formula	symmetry	system	method	remark	result
CuAu11Si2	Immm	middle pair	r²SCAN+SOC	-	density of states within about 0.4 eV of the Fermi level 0.306 states/eV per atom
VWGeSi3	Amm2	Fe substituting for W, 1 in 6	DFT (PBEsol)	-	substitution energy 0.5 eV
La2CuZn4Al3	P-4m2, tetragonal	V_Zn× defect (site 2 of 3), 30-atom cell	SG4	-	density of states within about 0.4 eV of the Fermi level 0.560 states/eV per atom
1T-titanium diselenide	-	Lu_Ti defect, 5.56% Lu	rMS-RPBEl	-	density of states within about 0.4 eV of the Fermi level 0.242 states/eV per atom
ZrPt5As	P4/mmm, tetragonal	V_Zr× defect, 28-atom cell, from the pure elements	DFT (r2SCAN)	-	formation energy 3.9 eV
Pt5GaBi	P4/mmm, tetragonal	As_Bi defect, 1 in 4	r²SCAN+SOC	-	density of states within about 0.4 eV of the Fermi level 0.358 states/eV per atom
Cd4HgSe2Te3	Cm, monoclinic	As_Te defect (site 2 of 3), 1 in 9	r²SCAN+D3(BJ)-ATM	doubtful: the moment doesn't fit the electron count, so bands are partly filled on this k-mesh	calculated widest gap near the Fermi level 0.201 eV; calculated gap between filled and empty levels 0.000 eV
SrPd2Al	Pmmn	(010) surface, 3.4 Å film	DFT (LDA)	-	work function 3.9 eV
cubic barium zirconate	-	La_Zr defect, 1 in 8	DFT (r2SCAN)	-	lattice constant a 4.245 Å; mean distance from the doped site to its 6 nearest neighbours 2.286 Å; change in volume per atom 2.760 %
InAl5P2Bi3As	P1, triclinic	-	MACE-MPA-0 (machine-learned potential)	-	energy of mixing from InAl5P2Bi4 and InAl5P2As4 in the Cm structure 17.98 meV/atom
beta-ferrous sulfate	-	Al_Fe defect, 1 in 8	DFT (PBEsol)	-	net spin moment of the cell 27 μB; largest spin moment on one atom 3.397 μB
Hf2ZnN(11-20)	R-3m, rhombohedral	6.4 Å film	DFT (r2SCAN)	-	surface energy 2.1 J/m²
RuRh4(001)	I4/m, tetragonal	3.8 Å film	rVV10	-	density of states within about 0.2 eV of the Fermi level 2.126 states/eV per atom
Pt9Pd2Au	P4/mmm, tetragonal	V_Pt× defect (site 2 of 4), 24-atom cell, from the pure elements	SCAN+rVV10	doubtful: it includes the strain energy of another functional's geometry	formation energy 1.0 eV
CaGe2O5	P-1, triclinic	-	DFT (PBEsol)	-	onset of strong absorption (10 per μm) 4.359 eV; reflectance at 589 nm 11.89 %; refractive index at 589 nm 2.052; extinction coefficient at 589 nm 0.000; refractive index at 193 nm 2.332; extinction coefficient at 193 nm 0.595
TiIrAu	C2/m	(100) surface, 13.1 Å film	DFT (PBEsol)	-	density of states within about 0.2 eV of the Fermi level 0.821 states/eV per atom